Formula & System & Theory & Remark & Result \\
\hline
gas-phase reaction AlMeCl2 + NH3 → AlCl2(NH2) + CH4 & - & CCSD(T)//PBE0-D3(BJ) & not checked against measurements & reaction enthalpy at 298 K -90.4 kJ/mol \\
neutral Ba atom interacting with a neutral La atom in vacuum & lowest electronic state found, positive when La carries the partial positive charge & scalar-relativistic r2SCAN & - & dipole moment (0.8 Å apart) -0.26 D; dipole moment (0.9 Å apart) 0.29 D; dipole moment (1 Å apart) 0.44 D; dipole moment (1.1 Å apart) 0.30 D; dipole moment (1.2 Å apart) 0.05 D; dipole moment (1.3 Å apart) 0.01 D \\
bare Cu(111) surface relative to amorphous TiO2 with 4.1 OH nm⁻² & initial uptake of tetrakis(tert-butoxo)hafnium with no inhibitor, precursor pressure at the surface 10 Pa & transition-state theory on rev-vdW-DF2//r2SCAN+rVV10 (no better than guessing on published processes) & this method missed its lab check on sticking probabilities; first steps on ideal surfaces, not a film's selectivity; one patch of a glass that a learned potential made; this approach missed its lab check on selectivity; uptake on TiO2 may be too high & log10 of the uptake rate on Cu(111) over that on TiO2 (150 °C) -5.1 \\
atomic carbon adsorbed on the silicon-terminated (111) surface of CoSi2 & 2.0 C/nm², most stable site & rev-vdW-DF2 & - & largest displacement of a host atom 0.53 Å; strain energy of the host lattice 1.30 eV \\